Calculations on the manganese-scandium pair (MnGa–ScGa) in wurtzite GaN (#186) (charge -1, spin 5/2, about Cs symmetry) with DD-PBE0 on HSE06 geometries yield a combined contribution of all gallium atoms to the net spin magnetisation of 0.12 electrons, a combined contribution of all manganese atoms to the net spin magnetisation of 4.51 electrons, a combined contribution of all nitrogen atoms to the net spin magnetisation of 0.35 electrons and a combined contribution of all scandium atoms to the net spin magnetisation of 0.02 electrons.
With r²SCAN on HSE06 geometries, we obtain for the hafnium-lithium pair (HfGa–LiGa) in beta-Ga2O3 (charge +1, spin 1, on the Ga site with 4 O at a mean 1.84 Å and the Ga site with 6 O at a mean 2.00 Å, about C1 symmetry) a combined contribution of all gallium atoms to the net spin magnetisation of -0.04 electrons, a combined contribution of all hafnium atoms to the net spin magnetisation of 0.00 electrons, a combined contribution of all lithium atoms to the net spin magnetisation of -0.01 electrons and a combined contribution of all oxygen atoms to the net spin magnetisation of 2.05 electrons.
With DD-PBE0 on HSE06 geometries, we obtain for Ga on Ge's site next to Si on Ge's site in rutile GeO2 (P42/mnm) (charge 0, spin 1/2, about Cs symmetry) a combined contribution of all gallium atoms to the net spin magnetisation of -0.01 electrons, a combined contribution of all germanium atoms to the net spin magnetisation of -0.01 electrons, a combined contribution of all oxygen atoms to the net spin magnetisation of 1.03 electrons and a combined contribution of all silicon atoms to the net spin magnetisation of -0.01 electrons.